| formula | space group | functional | result |
|---|---|---|---|
| MnCoNiGe | F$\bar{4}$3m, #216 | r2SCAN | average volume per atom 12 Å3/atom |
| TmAcNpO6 | P-31c | r2SCAN | local magnetic moment on Np excluding 4f moments 1.02 μ_B; local magnetic moment on O excluding 4f moments -0.04 μ_B |
| BiSc$_2$TeO$_8$ | Cmmm, #65 | r2SCAN | 44 component of the elastic stiffness tensor in Voigt notation 79.0 GPa; 55 component of the elastic stiffness tensor in Voigt notation 85.5 GPa; 66 component of the elastic stiffness tensor in Voigt notation 36.8 GPa |
| Pt$_2$FeAl | P4/mmm, #123 | r2SCAN | color coordinate L* 84; CIELAB a* -2; b* coordinate in CIELAB colour space 4; chroma C* 5 |